When Ag2ZnBr4 (P-42m) is calculated with BLYP+U, the volume per atom is 34.7 Å³ per atom.

We ran GGA-PBEsol on the (110) face of intermetallic Co₂Pt₃Cu (#123) (7.6 Å thick film) and found that its DOS near EF (about ±0.2 eV) is 1.079 states/eV per atom, its degree of spin polarisation around EF is -56.00 % and its max. atomic spin moment ms is 2.048 Bohr magnetons.

We ran HSE on Ta₃N₅ (tantalum nitride) (#63) and found that its calculated widest gap in the density of states around EF is 2.265 eV and its calculated electronic gap between occupied and empty levels is 2.265 eV.

When a neutral missing oxygen atom (6-fold site) in La₄N₂O₃ (#12) (45-atom supercell) is calculated with vdW-DF, the total magnetization of the cell is 0.000 Bohr magnetons and the max. atomic spin moment ms is 0.000 Bohr magnetons.

When the (010) face of HfMnO₄ (hafnium manganese oxide) (#13) (15.4 Å thick film) is calculated with GGA-PBEsol (remark: not the ground state), the E_vac − E_VBM is 6.77 eV.

When intermetallic Pt₄AuSn (#11) is calculated with HSE12, the DOS near EF (about ±0.4 eV) is 0.320 states/eV per atom.

We ran HSE on the (11-20) surface of AcScTeO6 (P312) (10.7 Å film) and found that its calculated smallest direct gap is 4.188 eV.

When intermetallic Ca₄PtAu (#15) is calculated with GGA-PBEsol, the softest optical mode frequency at q = 0 (negative if unstable) is 19.47 cm^-1.

When LiCu₃MnS₄ (lithium copper manganese sulfide) (#215) is calculated with OFR2, the DOS near EF (about ±0.4 eV) is 0.438 states/eV per atom, the degree of spin polarisation around EF is 93.59 % and the max. atomic spin moment ms is 2.988 Bohr magnetons.

When a (001)-oriented slab of intermetallic Fe₂Pd₆Ag (film thickness ~8 Å, plane indexed on the ordered lattice) is calculated with r²SCAN, the DOS near EF (about ±0.2 eV) is 0.568 states/eV per atom, the degree of spin polarisation around EF is -53.99 % and the max. atomic spin moment ms is 3.599 Bohr magnetons.

We ran GGA-PBEsol on GaAl₂B₃N₆ (#157) and found that its direction-averaged optical dielectric constant is 5.117, its directionally averaged long-wavelength refractive index is 2.262 and its birefringence (ne − no) is 0.030.

We ran optB88-vdW on a neutral Al vacancy (site 2 of 4) in Ga4Al4N7P (Cm) (32-atom cell, from the pure elements) (remark: doubtful: it includes the strain energy of another functional's geometry) and found that its energy of formation is 2.56 eV.

When intermetallic Co₅Pt₆Cu (#65) is calculated with EAM (force field) (remark: without LO-TO splitting), the ω_max(Γ) is 244 cm^-1.

We ran DD-r2SCANH on ZrGe₄SiN₈ (#160) and found that its calculated widest gap in the density of states around EF is 2.766 eV and its calculated electronic gap between occupied and empty levels is 2.766 eV.

We ran HSE on the (110) face of VSnS₄ (vanadium tin sulfide) (#74) (4.9 Å thick film) (remark: doubtful) and found that its calculated VBM–CBM gap is 0.90 eV.

We ran revTPSS on the (112̄0) face of AgBr₃ (silver bromide) (#166) (12.5 Å thick film) (remark: doubtful: it includes the strain energy of another functional's geometry) and found that its E_surf is 0.07 J/m^2.

We ran HISS on molybdenum replacing scandium (next to 5 As and 1 Te) in Sc₄As₃Te (#65) (1-in-16 replacement) and found that its DOS near EF (about ±0.4 eV) is 0.224 states/eV per atom.

When the (110) face of intermetallic Au₂Ag₇Ga₂ (#12) (9.3 Å thick film) is calculated with r²SCAN, the work function φ is 4.45 eV.

When tantalum replacing aluminum (next to 3 C) in Al₈C₃N₄ (#166) (1-in-24 replacement) is calculated with r²SCAN, the a-axis lattice constant is 3.236 Å, the c lattice constant is 54.91 Å, the avg. dopant–NN distance (3 neighbors) is 1.979 Å and the per-atom volume change ΔV/V0 is 0.601 %.

When a neutral missing sulfur atom in Ti₃CoS₆ (titanium cobalt sulfide) (#148) (30-atom supercell) is calculated with HSE, the DOS near EF (about ±0.4 eV) is 0.442 states/eV per atom.

We ran MACE-MPA-0 (machine-learned potential) on Bi substituting for Te (site 1 of 2) in Be4SeTe3 (P-4m2) (1 in 24) and found that its ΔE_sub is 2.26 eV.

We ran r²SCAN on ScRuCo₂C (scandium ruthenium cobalt carbide) (#123) and found that its magnetization M is 0.31 μB/atom.

When the (100) surface of Zn2NBr (Pna21) (15.5 Å film) is calculated with GGA-PBEsol, the electron affinity (EA) is 4.21 eV.

We ran HSE on the (110) face of La₂AuGe (lanthanum gold germanide) (#123) (5.1 Å thick film) (remark: doubtful: it includes the strain energy of another functional's geometry) and found that its E_surf is 0.73 J/m^2.

We ran r²SCAN on the (001) face of V₂WSi₆ (vanadium tungsten silicide) (#21) (6.4 Å thick film) and found that its average nearest-neighbor distance ⟨dNN⟩ is 2.501 Å, its separation of the film's two opposite outermost atomic planes is 4.458 Å and its minimum distance between any two atoms is 2.421 Å.

We ran r²SCAN on cesium replacing rubidium in RbNaMg₂P₂ (rubidium sodium magnesium phosphide) (#99) (1-in-8 replacement) and found that its ΔE_sub is 0.10 eV.

We ran HISS on the (110) surface of HfIrCoAl (F-43m) (8.7 Å film) (remark: doubtful) and found that its work function φ is 4.28 eV.

We ran vdW-DF-C09 on the (100) surface of LaCoPO (P4/nmm) (5.8 Å film) and found that its magnetization M is 0.00 μB/atom.

We ran HSE on TlIn4I5 (Immm) and found that its a-axis lattice constant is 4.984 Å, its length of lattice vector b is 7.047 Å, its c lattice constant is 24.92 Å, its crystal density is 4.926 g/cm³, its average nearest-neighbor distance ⟨dNN⟩ is 3.517 Å and its minimum distance between any two atoms is 3.514 Å.

We ran N12-SX on the (101̄0) face of 2H-AlCuO₂ (4.9 Å thick film) and found that its E_vac − E_VBM is 5.15 eV.

When S substituting for O (site 1 of 2) in Mg3WO6 (R-3) (8.33% S) is calculated with TPSS, the calculated widest gap in the density of states around EF is 2.576 eV and the calculated electronic gap between occupied and empty levels is 2.576 eV.

When YScSe2 (P-3m1) is calculated with HSE, the DOS near EF (about ±0.2 eV) is 0.465 states/eV per atom and the mean Fermi speed is 4.895 10⁵ m/s.